Simulation summary

h-zirconium ruthenium phosphide in P-62m, r2SCAN structure by LAK + Boltzmann transport with a constant relaxation time (remark: the same calculation in r2SCAN missed its lab check on Hall coefficients for a constant mean free path; a component's sign depends on the scattering that is assumed; so anisotropic that a polycrystal's value can lie far from the mean) → ordinary Hall coefficient for B ∥ a and ω_cτ ≪ 1 at 295 K (R_H < 0 for electrons) -0.204 ×10⁻¹⁰ m³/C, ordinary part of the weak-field Hall coefficient at 295 K for H//c (R_H < 0 if electron-like) 16.9 ×10⁻¹⁰ m³/C, orientation-averaged normal Hall coefficient at 295 K (low field, negative for n-type conduction) 5.51 ×10⁻¹⁰ m³/C
clean (001)-oriented C54 TiSi2 surface, N atom (bonded to O, and to 2 Si and Ti of the surface) of intact adsorbed NO, coverage 0.64 per nm² by RPBE ΔSCF on r²SCAN+rVV10 geometries (remark: not checked against measurements; the thin slab distorts; the surface is metastable, as it has a lower form; at best metastable, as a reacted form is lower) → N 1s chemical shift from nitrogen bonded to 3 H in the free NH3 molecule, vacuum-referenced by adding the adsorbate-free surface's work function -3.19 eV
adsorbed PF3 on β-phase Mo2N(001) with a mixed Mo–N termination by rev-vdW-DF2 (remark: this method missed its lab check on binding energies; some starts fell apart, so it may be short-lived) → harmonic Gibbs free energy of adsorption at 10 Pa and 200 °C -0.24 eV, harmonic Gibbs free energy of adsorption at 10 Pa and 300 °C 0.01 eV, harmonic Gibbs free energy of adsorption at 10 Pa and 400 °C 0.26 eV
a-InGaZnO (In:Ga:Zn = 1:3:6), O atom (bonded to 4 Zn; 2.83 Å from the defect) at an O vacancy holding two H (charge 0; as two H on metals; the missing O was bonded to 1 In, 1 Ga and 2 Zn; nearest metals Ga at 1.8 Å, Zn at 1.8 Å, Zn at 2.5 Å, In at 2.9 Å and Zn at 3.5 Å) by r²SCAN (remark: such values missed their lab check; a learned potential made the glass; includes a lasting rearrangement of the glass) → ¹⁷O QCC (C_Q) 1.78 MHz, quadrupolar asymmetry 0.87
theta-CuAl2 in I4/mcm, r2SCAN structure by HSE06 → Fermi velocity averaged over the Fermi surface 13.7 ×10⁵ m/s
the gas-phase ion-pair formation e⁻ + BiH → Bi⁺ + H⁻ + e⁻ by ωB97M-V//ωB97X-D3(BJ) (remark: not checked against measurements; an atom's spin-orbit lowering may be too small) → 0 K thermochemical threshold energy 8.69 eV
the gas-phase dissociation BHFCl⁻ → BHCl + F⁻ by ωB97M-V//ωB97X-D3(BJ) (remark: not checked against measurements; the ion is at best metastable) → energy change on dissociation at 0 K 3.61 eV
amorphous GaZnO_x (Ga/Zn = 2/1), Zn atom (bonded to 4 O at 1.92 to 2.23 Å), defect-free, quenched sample 1 by HSE06 on r²SCAN geometries (remark: such values missed their lab check; a learned potential made the glass) → QCC C_Q for Zn-67 28.7 MHz
solid C4H11ClGe (SMILES [CH3][Ge]([CH3])([CH3])[CH2]Cl), molecular crystal, space group Pna21, 4 formula units per primitive cell, hypothetical packing copied from the Si analogue by PBE0-D4//rev-vdW-DF2 (remark: the same calculation in rev-vdW-DF2 missed its lab check on differences between like compounds; melting and decomposition are ignored) → vapour pressure at -100 °C expressed as log₁₀(p/Pa) -1.2, vapour pressure at -50 °C expressed as log₁₀(p/Pa) 2.4, vapour pressure at 0 °C expressed as log₁₀(p/Pa) 4.7, vapour pressure at 25 °C expressed as log₁₀(p/Pa) 5.5, sublimation temperature at 1 Torr vapor pressure 218 K
perovskite SrTiO3 with 2 substitutional Gd_Sr and 1 V_Sr in 4 formula units, lowest arrangement found, stress-free, space group Pm, pseudocubic axes a ≤ b ≤ c, single domain at 0 K and fixed strain by LDA (remark: the same calculation in r2SCAN+rVV10 missed its lab check; the cell is polar, so this may be a frozen ferroelectric's response; omits the quantum motion that keeps real SrTiO3 non-polar) → average static permittivity ⟨ε_s⟩ 52.7, static k-value in the a direction 51.7, ε_b(0) 36.5, static relative permittivity along the c axis 70.0
4H-silicon carbide, chromium on the silicon site (Cr_Si), in its lowest form at each charge by HSE06 (remark: not checked against measurements) → relaxation volume for q = -1, E_F at the VBM 5.1 Å³, relaxation volume in charge state -1 with the Fermi level at the conduction band minimum 4.7 Å³, gradient of formation energy against tensile biaxial strain, (001) plane, charge -1, p-type limit (E_F at VBM) -141 meV/%, rate of change of the formation energy with uniaxial-stress tensile strain along [100], q = -1, Fermi energy at the valence band edge, lowest value over orientations -88 meV/%, strain coefficient of the formation energy (tension positive) for uniaxial loading along [100] with free lateral relaxation, most positive over orientations, charge -1, Fermi level at E_V -40 meV/%
Hf,C-codoped wurtzite Al0.75Sc0.25N with 4.17% of the cation sites occupied by Hf and 4.17% of the anion sites by C, stress-free, one quasi-random Al34Sc12Hf2C2N46 cell, single domain by HSE06 (remark: the same calculation in r2SCAN+rVV10 missed its lab check) → piezoelectric strain constant d33 19.5 pm/V, piezoelectric strain constant d31 -6.9 pm/V, piezoelectric strain constant d15 -2.1 pm/V, substrate-clamped piezoelectric response d33,f along c 11.43 pm/V
a-InGaZnO (In:Ga:Zn = 4:2:3), O atom (bonded to 4 Zn; 2.77 Å from the defect) at interstitial H (charge -1; as H on metal; nearest metals Zn at 1.8 Å, In at 1.9 Å, Zn at 3.0 Å, Zn at 3.1 Å and In at 3.2 Å) by r²SCAN (remark: not checked against measurements; a learned potential made the glass; usually not the lowest form at this charge; without the cell's charged background, about 0.2 eV higher per unit of positive charge; with the core hole its sign may differ) → ΔE_B(O 1s, initial state) with respect to the pristine-film O average -0.26 eV, change in the atom's initial-state O 1s binding energy on introducing the defect -0.15 eV
amorphous GaZnO_x (Ga/Zn = 1/1), O atom (neighbours Ga at 1.88 Å (which has 4 O), Zn at 1.93 Å (4 O), Ga at 1.96 Å (5 O)), defect-free, quenched sample 1 by HSE06 ΔSCF on r²SCAN geometries (remark: not checked against measurements; a learned potential made the glass) → O 1s XPS binding energy shift vs. the mean over O atoms in the defect-free film -0.16 eV
amorphous In-Ga oxide (In:Ga = 1:2), In atom (neighbours O at 2.08, 2.09, 2.13, 2.20, 2.25 and 2.55 Å; nearest metal Ga at 2.98 Å; 4.0 Å from the defect) at an O vacancy (charge +1; the missing O was bonded to 1 In and 3 Ga; nearest metals Ga at 2.1 Å, In at 2.1 Å, Ga at 2.2 Å, Ga at 2.4 Å and Ga at 3.2 Å) by r²SCAN (remark: a learned potential made the glass; it may ionize in a larger cell; this form is never the stable one in HSE06) → N_s↑ − N_s↓ in the atom's PAW sphere 0.003 electrons, l = 1 projected spin population in the atom's PAW augmentation sphere 0.000 electrons, n_d↑ − n_d↓ in the atom's PAW sphere 0.000 electrons
amorphous InZnO_x (In/Zn = 1/5), Zn atom (bonded to 4 O; 2.42 Å from the defect) at interstitial H (charge -1; as H on metal; nearest metals Zn at 1.6 Å, Zn at 1.9 Å, Zn at 2.4 Å, Zn at 2.4 Å and Zn at 2.9 Å) by HSE06 on r²SCAN geometries (remark: such values missed their lab check; a learned potential made the glass; usually not the lowest form at this charge) → QCC C_Q for Zn-67 -17.0 MHz
Si28B6P4O75 model of BPSG with three B and two P for every 14 Si, reaction Si-O + NH3 → Si-NH2 + H-O of one molecule with one Si-O bond, at one 1.65 Å bond picked for a low product, with the attacked Si bonded to 4 O, and the leaving O to 1 P and 1 Si at an angle of 137° to the bond, with the molecule beside it, before it reacts by r²SCAN+rVV10 (remark: the glass is a bond-switching model) → partial charge of the attacked silicon from Bader analysis 3.27 e, Bader charge on the leaving O atom -1.59 e, Bader charge of the nitrogen from the molecule -1.37 e, Bader charge on the transferred H atom 0.48 e
ruthenium (0001) bearing a complete H adlayer in the fcc positions, reacted atomic O (turned into OH (with H from the slab, on Ru)), coverage 0.99 per nm² by r²SCAN on r²SCAN+rVV10 geometries (remark: other products may be lower) → work function Φ of the adsorbate/substrate system 4.53 eV
trigonal Cu2Al3 in P-3m1, (10-11) top surface, current along [-12-10], single crystal with fully diffuse surfaces by r²SCAN + a Boltzmann size-effect model (remark: not checked against measurements; its bulk resistivity comes from a calculation that missed its lab check) → 295 K resistivity of a 5 nm-thick film 20.7 micro-ohm cm, 295 K resistivity of a 10 nm-thick film 13.9 micro-ohm cm, 295 K resistivity of a 20 nm-thick film 10.0 micro-ohm cm
cyclo-C(CH2CH3)(Si)CHCHCHCH_ads at the Ni/Si-terminated NiSi(111) surface by rev-vdW-DF2 (remark: this method missed its lab check) → energy of formation from CH4(g), SiH4(g) and H2(g) 5.26 eV
Ba + Hf system (two neutral atoms in free space), lowest electronic state found, relative to the separate atoms by scalar-relativistic LDA (remark: not checked against measurements; lacks spin-orbit coupling, which matters here) → interatomic potential energy U(r) at r = 1.8 Å 10.47 eV, interatomic potential energy U(r) at r = 2 Å 3.464 eV, interatomic potential energy U(r) at r = 2.2 Å 0.298 eV, interatomic potential energy U(r) at r = 2.4 Å -0.931 eV, interatomic potential energy U(r) at r = 2.6 Å -1.342 eV
Rh (rhodium), vacancy-assisted diffusion of substitutional zirconium on rhodium sites, path: the lowest for long-range travel by PBEsol (remark: this method missed its lab check) → activation volume for migration (positive when the barrier increases with pressure) 2.9 Å³, strain derivative of the migration barrier for biaxial strain in the (111) plane (tensile positive), minimum over orientations -106 meV/%, rate of change of the diffusion barrier with equibiaxial tensile strain in the (111) plane, highest value over orientations -51 meV/%, (∂E_m/∂ε)_min over orientations, uniaxial stress along [100], tension positive -148 meV/%, (∂E_m/∂ε)_max over orientations, uniaxial stress along [100], tension positive 69 meV/%
reaction Ta(CH3C(CH2)(CH3)N)(N(CH3)2)3* → Ta(N(CH3)2)3* + CH3C(CH2)(CH3)N* on Si-terminated TaSi2(10-12) by harmonic transition-state theory on rev-vdW-DF2 (remark: this method missed its lab check on barriers; the barrier may be far too high, as the path may not begin at the reactant's lowest pose) → 200 °C forward rate constant, log10(k/s⁻¹) -9.0, 300 °C forward rate constant, log10(k/s⁻¹) -5.4, 400 °C forward rate constant, log10(k/s⁻¹) -2.8, log10 of the reverse rate constant in s⁻¹ at 300 °C, per site at unit coverages -18.8
orthorhombic MoPt in Pmma, r2SCAN structure, axes b < a < c by r²SCAN + SOC → Fermi velocity averaged over the Fermi surface 5.17 ×10⁵ m/s
monoclinic HfO2(-111) hydroxylated to 2.3 bridged and 2.3 terminal OH groups/nm², surface O atom (bonded to 2 H and Hf; donating an H bond to Cl; 0.4 Å above the adsorbate-free surface's top heavy atom) beside intact adsorbed TaCl5, coverage 0.76 per nm² by r²SCAN on r²SCAN+rVV10 geometries (remark: a bond of the surface opens) → atoms-in-molecules (AIM) charge on O in the ground state -1.30 e, Bader charge of O with the core hole (hole charge included) -0.89 e
Si(111) with each topmost Si atom capped by a single H, band of the N-C stretch of CH3 bonded to N (mixed with the C-C stretch of CH3 bonded to C; 3 modes per cell) at the reacting site after the step Si-H* + Hf(NEtMe)4 → Si-Hf(NEtMe)3* + HNEtMe, 1.2 nm² cell by PBEsol (remark: the product may have lower forms) → average interatomic distance in the bonds that stretch 1.449 angstrom
the reaction SiCl* → Cl* + Si* on Ni-terminated δ-Ni2Si(100) (axes b < a < c) by harmonic transition-state theory on RPBE//rev-vdW-DF2 (remark: the saddle is mainly another motion than the bond's breaking) → 200 °C forward rate constant, log10(k/s⁻¹) 6.8, 300 °C forward rate constant, log10(k/s⁻¹) 7.8, 400 °C forward rate constant, log10(k/s⁻¹) 8.4
La-doped tetragonal (P42/nmc) Hf0.5Zr0.5O2 with La on 12.5% of cation sites and compensating vacancies on 3.12% of O sites, clamped to the polar phase's (111) plane at +2% biaxial strain, in its own lowest orientation, one quasi-random Hf14Zr14La4O62 cell by HSE06 on r²SCAN+rVV10 geometries (remark: not checked against measurements; the tetragonal cell is distorted, and is tetragonal only on average) → theoretical bandgap (counting any defect levels) 5.5 eV
gas-phase DEA pathway from AlCl2(NSi2H6) to the fragment anion NSi2H6⁻ and its neutral counterpart AlCl2 by CCSD(T)//ωB97X-D3(BJ) (remark: not checked against measurements) → 0 K thermochemical threshold energy 1.85 eV
reaction Ru(CO)5(gas) + 6 Al(CH3)3(gas) ⟶ RuAl6(solid) + 5 CO(gas) + 18 CH3(gas) by ωB97M-V with measured sublimation enthalpies and rev-vdW-DF2's formation energy of the solid (remark: this method missed its lab check) → ΔH_rxn(298 K) 31.10 eV
GaN (gallium nitride), interstitial iron atom (Fe_i), charge +3, spin 5/2, about C3v symmetry, nucleus: Ga with 4 N at 1.84 to 2.15 Å and 1 Fe at 2.43 Å, 2.43 Å from the atom with the most spin, mean of 3 alike by HSE06 (remark: the isotropic part lacks core polarization) → smallest-magnitude principal value of the ⁶⁹Ga hyperfine tensor -19.5 MHz, middle principal value of A(⁶⁹Ga) by magnitude -20.3 MHz, ⁶⁹Ga principal hyperfine coupling constant (largest in magnitude) -21.2 MHz
Al-doped polar orthorhombic ZrO2 (Pca2₁) with Al on 6.25% of cation sites and charge-compensating vacancies on 1.56% of O sites, clamped to the polar phase's (111) plane at +2% biaxial strain, in its own lowest orientation, one quasi-random Zr30Al2O63 cell by r²SCAN (remark: not checked against measurements; the polar phase is strongly distorted; the best-oriented polar phase is strongly distorted) → relative energy (polar Pca2_1 film = 0) 0.0 meV per formula unit